According to r2SCAN meta-GGA, Y7Ni5In6Ge3 in P-6 has a C11 of 149 GPa, a C12 of 52.5 GPa, a C13 of 67.9 GPa, a C33 of 119 GPa and a C44 of 62.5 GPa. At the r2SCAN+U level, SnVO(PO4) in #2 shows a C24 of 4.8 GPa, a C25 of 6.0 GPa, a C26 of -9.3 GPa, a C34 of 14.1 GPa, a C35 of -8.5 GPa and a C36 of 14.5 GPa. According to r2SCAN+U, Ti19O30 in P1 has a C44 of 79.0 GPa, a C55 of 74.6 GPa, a C66 of 63.0 GPa, a C14 of 5.8 GPa, a C15 of 2.2 GPa and a C16 of 8.9 GPa. According to r2SCAN+rVV10, C15H9BF2O3 in P-1 has a C45 of 2.1 GPa, a C46 of -4.1 GPa and a C56 of -1.6 GPa. At the r2SCAN meta-GGA level, ZnInAlO4 in #63 shows a C44 of 81.1 GPa, a C55 of 36.7 GPa and a C66 of 56.5 GPa. According to r2SCAN meta-GGA, PtSnSe in #198 has a C11 of 215 GPa, a C12 of 67.0 GPa and a C44 of 53.9 GPa. At the r2SCAN meta-GGA level, LiH3As2O7 in #12 shows a C46 of 11.5 GPa. According to r2SCAN meta-GGA, La5InAl4 in P4/mmm has a C11 of 68.8 GPa, a C12 of 40.7 GPa, a C13 of 43.5 GPa, a C33 of 67.4 GPa, a C44 of 48.9 GPa and a C66 of 50.1 GPa.